At the r²SCAN level, a neutral Rh antisite on the Hf site in HfIrRh₂ (space group P4/mmm) (32-atom supercell, elemental reference states) shows an E_f of 3.51 eV.
According to r²SCAN, a neutral Cu vacancy (site 2 of 2) in Cu₆ZnGa (space group P-6m2) (24-atom supercell, elemental reference states) has an E_f of 0.82 eV.
At the LDA level, a neutral Se vacancy (next to 3 Bi) in BiGaSe₃ (space group P-1) (30-atom supercell, elemental reference states) (remark: doubtful: it includes the strain energy of another functional's geometry) shows an E_f of 1.14 eV.
According to r²SCAN, a neutral P vacancy (next to 2 Al, 1 Ga and 1 P) in GaAlP₂ (space group P2/m) (48-atom supercell, elemental reference states) has an E_f of 2.91 eV.
At the MACE-MPA-0 (machine-learned potential) level, a neutral Ga vacancy (site 1 of 3) in Mg₆Ga₅Al (space group Immm) (36-atom supercell, elemental reference states) shows an E_f of 0.59 eV.
At the WC level, a neutral Ag self-interstitial in silver metaborate (space group C2/m) (32-atom supercell, elemental reference states) (remark: doubtful: it includes the strain energy of another functional's geometry) shows an E_f of 2.09 eV.
At the MS-PBEl level, a neutral Ge antisite on the Zn site (site 3 of 3) in Ir₆Zn₅Ge (space group Cmmm) (36-atom supercell, elemental reference states) (remark: doubtful: it includes the strain energy of another functional's geometry) shows an E_f of -0.91 eV.
According to vdW-DF3-opt2, a neutral P vacancy (site 2 of 2) in Al₆P₂AsSb₃ (space group P3m1) (48-atom supercell, elemental reference states) (remark: doubtful: it includes the strain energy of another functional's geometry) has an E_f of 3.12 eV.
At the PBEsol+D3(BJ) level, a neutral As vacancy (4-fold site) in AlB₃P₂As₂ (space group P3m1) (32-atom supercell, elemental reference states) (remark: doubtful: it includes the strain energy of another functional's geometry) shows an E_f of 0.28 eV.
At the rMS-RPBEl level, a neutral Nb antisite on the Ta site in TaNbPd (space group P4/nmm) (24-atom supercell, elemental reference states) (remark: doubtful: it includes the strain energy of another functional's geometry) shows an E_f of 0.09 eV.
According to r²SCAN, a neutral Au vacancy (12-fold site) in Sc₆Au₅Ga (space group C2/m) (36-atom supercell, elemental reference states) has an E_f of 2.12 eV.
According to HSE, a neutral Te vacancy (site 3 of 4) in MgCd₃Se₂Te₂ (space group P3m1) (48-atom supercell, elemental reference states) (remark: doubtful: it includes the strain energy of another functional's geometry) has an E_f of 3.69 eV.
At the r²SCAN level, a neutral In vacancy (site 1 of 2) in Sc₃In₂AlN₆ (space group Pmm2) (48-atom supercell, elemental reference states) shows an E_f of 4.98 eV.
At the r²SCAN level, a neutral Ba vacancy (site 1 of 2) in Ba6RhPd (space group C2/m) (32-atom cell, from the pure elements) shows an E_f of 1.78 eV.
At the OFR2 level, a neutral Hf vacancy (site 1 of 2) in ScHf₂TaC₄ (space group P2/m) (32-atom supercell, elemental reference states) (remark: doubtful: it includes the strain energy of another functional's geometry) shows an E_f of 8.83 eV.
According to MACE-MPA-0 (machine-learned potential), a neutral As vacancy (5-fold site) in Sr2Cu4GeAs3 (space group P-4m2) (30-atom cell, from the pure elements) has an E_f of 2.50 eV.